1. monoclinic HgTe3Zn2 [#9]: PBEsol+D3(BJ) (remark: doubtful: it includes the strain energy of another functional's geometry) enthalpy of formation -0.1 eV/atom
2. tetragonal C4Nb4Ti [#87]: rev-vdW-DF2 (remark: doubtful: it includes the strain energy of another functional's geometry) enthalpy of formation -0.7 eV/atom
3. rhombohedral Mg3Se7Zn4 [#160]: PET-OMat-S (machine-learned potential) enthalpy of formation -0.9 eV/atom
4. monoclinic Cu2S5Sb2 [#12]: r²SCAN+D3(BJ)-ATM+SOC enthalpy of formation -0.3 eV/atom
5. tetragonal Ru3Ti2Zr [#123]: DFT (PBEsol) enthalpy of formation -0.7 eV/atom
6. Y4BiTe3 [I4/mmm]: r2SCAN meta-GGA enthalpy of formation -1.5 eV/atom
7. monoclinic Al2GeO9Ti2 [#12]: HSE06 hybrid DFT enthalpy of formation -2.6 eV/atom
8. tetragonal Al3Mn4Ta [#123]: r2SCAN meta-GGA enthalpy of formation -0.2 eV/atom
9. tetragonal Ge2Ru2Sr [#139]: MACE-MPA-0 (machine-learned potential) enthalpy of formation -0.5 eV/atom
10. orthorhombic Mo2ReTi5 [#25]: HSE06 hybrid DFT enthalpy of formation -0.1 eV/atom
11. tetragonal LaMg5Sr4 [#123]: DFT (PBEsol) enthalpy of formation -0.1 eV/atom
12. monoclinic AuNSr2 [#11]: DFT-LDA (remark: doubtful: it includes the strain energy of another functional's geometry) enthalpy of formation -0.8 eV/atom